Within r2SCAN, MgPdF6 [R-3] is found to have a formation energy of -2.36 eV per atom.
Within r2SCAN+rVV10, Na2(OH)Br [P21/m] is found to have a formation energy of -1.60 eV per atom.
Within r2SCAN, PbCuScS3 [P2_1/m] is found to have a formation energy of -1.21 eV per atom.
Within r2SCAN+U, KCoO2 [I-42d] is found to have a formation energy of -1.42 eV per atom.
Within r2SCAN, ZnSiB2O6 [P2] is found to have a formation energy of -2.42 eV per atom.
Within r2SCAN, MgCo2P2 [I4/mmm] is found to have a formation energy of -0.58 eV per atom.
Ba2CdI3Br3 [P31m] was studied in r2SCAN+rVV10, where its formation energy equals -1.74 eV per atom.
Na2SiAs2 [Ibam] was studied in r2SCAN+rVV10, where its formation energy equals -0.47 eV per atom.
Within rev-vdW-DF2, Hg2P2Se6 [P-1] is found to have a formation energy of -0.09 eV per atom.
Within r2SCAN+rVV10, Ba2AgSb [Fm-3m] is found to have a formation energy of -0.86 eV per atom.
(POBr3)(Br2)3 [P6_3] was studied in r2SCAN+D4, where its formation energy equals -0.36 eV per atom.
Within r2SCAN+rVV10, ordered Ba0.5Ca0.5Cl4 [P-1] is found to have a formation energy of -1.77 eV per atom.
Within r2SCAN, Lu2Y2Ge3 [I213] is found to have a formation energy of -0.96 eV per atom.
Na2PdH3 [Immm] was studied in r2SCAN, where its formation energy equals -0.31 eV per atom.
Within r2SCAN, Tl2HgSnSe4 [I-42m] is found to have a formation energy of -0.44 eV per atom.
P2Se2S [C2] was studied in r2SCAN+rVV10, where its formation energy equals -0.10 eV per atom.
Within r2SCAN+rVV10, SrRhN [P4_2/mmc] is found to have a formation energy of -0.68 eV per atom.
RaBaNH [R-3m] was studied in r2SCAN+rVV10, where its formation energy equals -0.62 eV per atom.
Within PBE, ordered Ba0.5Sr0.5Al2 [F-43m] is found to have a formation energy of -0.23 eV per atom.
CaGa2SbH2 [P1] was studied in r2SCAN, where its formation energy equals -0.38 eV per atom.
LiIrAs2 [Pnnm] was studied in r2SCAN, where its formation energy equals -0.53 eV per atom.
Within r2SCAN, Mn4BeB4 [Immm] is found to have a formation energy of -0.37 eV per atom.
α-NaMnO2 [C2/m] was studied in r2SCAN+U, where its formation energy equals -2.05 eV per atom.
Na2Ta2O5F2 [P2_1] was studied in r2SCAN, where its formation energy equals -3.07 eV per atom.
Na2TiO3 [C2/m] was studied in r2SCAN, where its formation energy equals -2.65 eV per atom. When Na2TiO3 (phase not stated) is measured, the formation enthalpy is -2.746 eV/atom (298 K).
Within r2SCAN, Ca2Pt3 [Immm] is found to have a formation energy of -1.01 eV per atom.
Within vdW-DF-cx, Bi2ClF5 [Cm] is found to have a formation energy of -2.19 eV per atom.
CaGa2As2 [R-3m] was studied in HSE06, where its formation energy equals -0.73 eV per atom.
Within r2SCAN, NaCaHF2 [R-3m] is found to have a formation energy of -2.62 eV per atom.
Li2CoIO6 [R-3] (no spin) was studied in r2SCAN+U, where its formation energy equals -1.15 eV per atom.
Within r2SCAN, MnRu [Pm-3m] is found to have a formation energy of -0.12 eV per atom.
Within r2SCAN+rVV10, HfTaPb5Te [P4/nmm] is found to have a formation energy of -0.08 eV per atom.